Task: estimate the r2SCAN with semicore states result for an O atom (bonded to 4 In at 2.08 to 2.57 Å) in amorphous mixed oxide of indium, gallium and zinc in the atomic proportions 3:1:1 (pristine structure from quench run 3) (remark: such values missed their lab check; a learned potential made the glass).
Answer: ¹⁷O quadrupolar coupling constant C_Q 2.74 MHz

Q: What does HSE06 on r2SCAN geometries give for an O atom (bonded to 2 In and 1 Ga at 1.85 to 2.26 Å) in amorphous mixed oxide of indium, gallium and zinc in the atomic proportions 2:2:1 (pristine structure from quench run 4) (remark: such values missed their lab check; a learned potential made the glass)?
A: The ¹⁷O quadrupolar coupling constant C_Q is 5.24 MHz.

Q: What does DFT (r2SCAN) give for an O atom (bonded to 2 Ga and 1 Zn; to 2 Ga and 2 Zn without the defect; 2.79 Å from the defect) at an O vacancy (charge +2; the missing O was bonded to 2 In, 1 Ga and 1 Zn; nearest metals In at 2.4 Å, In at 2.5 Å, Zn at 2.5 Å, Ga at 2.9 Å and Ga at 3.4 Å) in amorphous InGaZnO4 (cooled at 3 K/ps) (remark: such values missed their lab check; a learned potential made the glass)?
A: The ¹⁷O quadrupolar coupling constant C_Q is 5.96 MHz and the electric field gradient asymmetry parameter is 0.31.

Q: What does LAK on r2SCAN geometries give for an O atom (bonded to 2 In and 2 Zn at 2.06 to 2.20 Å) in a-InZnO (In:Zn = 1:3) (pristine structure from quench run 1) (remark: such values missed their lab check; a learned potential made the glass)?
A: The ¹⁷O quadrupolar coupling constant C_Q is -3.45 MHz.

Task: estimate the LAK on r2SCAN geometries result for an O atom (bonded to 3 In and 1 Ga; 3.02 Å from the defect) at an O vacancy (charge 0; the missing O was bonded to 1 In, 2 Ga and 1 Zn; nearest metals In at 1.4 Å, Ga at 1.8 Å, Zn at 2.5 Å, Ga at 2.5 Å and Ga at 3.5 Å) in amorphous In-Ga-Zn oxide (In:Ga:Zn = 1:2:1) (remark: such values missed their lab check; a learned potential made the glass; the sign means little, as η is near 1).
Answer: ¹⁷O quadrupolar coupling constant C_Q -2.05 MHz

Task: estimate the DFT (r2SCAN) result for an O atom (bonded to 1 In, 2 Ga and 1 Zn at 1.89 to 2.44 Å) in amorphous In-Ga-Zn oxide (In:Ga:Zn = 1:1:2) (defect-free, quenched sample 4) (remark: such values missed their lab check; a learned potential made the glass).
Answer: ¹⁷O quadrupolar coupling constant C_Q 5.27 MHz and electric field gradient asymmetry parameter 0.23

Task: estimate the HSE06 on r2SCAN geometries result for an O atom (bonded to 3 Ga at 1.82 to 1.95 Å) (the lower in coupling of 2 such) in amorphous Ga2O3 (defect-free, quenched sample 2) (remark: such values missed their lab check; a learned potential made the glass).
Answer: ¹⁷O quadrupolar coupling constant C_Q 4.54 MHz

Q: What does r2SCAN with semicore states give for an O atom (bonded to 1 In, 1 Ga and 1 Zn at 1.83 to 2.21 Å) (the higher in coupling of 2 such) in amorphous In-Ga-Zn oxide (In:Ga:Zn = 4:2:3) (defect-free, quenched sample 3) (remark: such values missed their lab check; a learned potential made the glass)?
A: The ¹⁷O quadrupolar coupling constant C_Q is 5.78 MHz.

Q: What does DFT (r2SCAN) give for an O atom (bonded to 2 In and 1 Zn; 2.96 Å from the defect) at interstitial H (charge -1; as H on metal; nearest metals In at 1.9 Å, In at 2.0 Å, Zn at 3.1 Å, Zn at 3.3 Å and Zn at 3.5 Å) in amorphous mixed oxide of indium, gallium and zinc in the atomic proportions 2:1:2 (remark: such values missed their lab check; a learned potential made the glass; usually not the lowest form at this charge; includes a lasting rearrangement of the glass)?
A: The ¹⁷O quadrupolar coupling constant C_Q is 5.50 MHz and the electric field gradient asymmetry parameter is 0.35.

Q: What does r2SCAN with semicore states give for an O atom (bonded to 2 In and 1 Ga at 1.89 to 2.20 Å) in amorphous mixed oxide of indium, gallium and zinc in the atomic proportions 1:4:1 (pristine structure from quench run 2) (remark: such values missed their lab check; a learned potential made the glass)?
A: The ¹⁷O quadrupolar coupling constant C_Q is 5.21 MHz.

Task: estimate the r2SCAN with semicore states result for an O atom (bonded to 1 In and 2 Ga at 1.86 to 2.13 Å) in amorphous mixed oxide of indium, gallium and zinc in the atomic proportions 1:3:2 (pristine structure from quench run 7) (remark: such values missed their lab check; a learned potential made the glass).
Answer: ¹⁷O quadrupolar coupling constant C_Q 4.14 MHz

Task: estimate the DFT (r2SCAN) result for an O atom (bonded to 2 In and 2 Ga; 3.54 Å from the defect) at an O vacancy holding one H (charge -1; as H on metal; the missing O was bonded to 3 In and 1 Ga; nearest metals In at 2.1 Å, Ga at 2.2 Å, In at 2.5 Å, In at 2.7 Å and In at 3.7 Å) in a-InGaO (In:Ga = 3:1) (remark: such values missed their lab check; a learned potential made the glass; it may ionize in a larger cell; metals trap two of the electrons, and in HSE06 such forms are almost never as stable as charge +1; the sign means little, as η is near 1).
Answer: ¹⁷O quadrupolar coupling constant C_Q -1.68 MHz and electric field gradient asymmetry parameter 0.98